We ran LC-ωPBE-D3(BJ)/SMD//B3LYP-D4 on the aqueous cleavage of the Si-N bond of Si(CH3)(NH2)2-NHSiH3 (a cluster model of SiCN) by HF with H3PO4 (3 further explicit waters, etchant at 1 mol/L, its parts already together, associative path) (remark: this method missed its lab check; the change with temperature is unreliable; probably overstates the barrier, as another protonated group would leave first; another of the molecules may react from a side branch more easily; ωB97M-V's Si-N barriers are far below those from measured etch rates) and found that its common logarithm of the transition-state theory (TST) rate per bond per second with 1 molar pre-associated etchant at 80 °C is 6.8 and its common logarithm of the transition-state theory (TST) rate per bond per second with 1 molar pre-associated etchant at 160 °C is 7.9.

When scission of the Ge–O linkage in Ge(GeH₃)(OH)₂–OGeH₃ (cluster representing the native oxide on Ge) by HCl in water (associative mechanism, 3 additional explicit waters, preformed etchant complex at 1 mol/L) is calculated with ωB97M-V/SMD//B3LYP-D4 (remark: this method missed its lab check), the electronic energy of the reactant complex relative to the isolated reactants is -56.6 kJ/mol, the ΔE_elec of TS1 (Ge–Cl formation, H transfer) vs. separated reactants is -36.4 kJ/mol, the ΔE_elec of the intermediate (adduct) vs. separated reactants is -52.0 kJ/mol, the TS2 electronic energy (Ge-O bond breaks, vs. free reactants) is -43.2 kJ/mol and the electronic energy change from the isolated reactants to the product complex is -52.3 kJ/mol.

When PH₂(ads) on the mixed Mo–Si termination of tetragonal MoSi₂(110) is calculated with rev-vdW-DF2 (remark: this method missed its lab check), the E_f (vs. PH₃(g), H₂(g)) is -1.20 eV.

When the band of the O-H stretch of hydrogen-bonded OH bonded to Si (3 modes per cell) at the reacting site after the step O-H* + HfCl4 → O-HfCl3* + HCl on α-quartz SiO2(0001) with 9.7 geminal silanols per nm² (1.4 nm² cell) is calculated with DFT (PBEsol) (remark: the product may have lower forms), the ⟨d⟩ of the stretching bonds is 1.005 Å.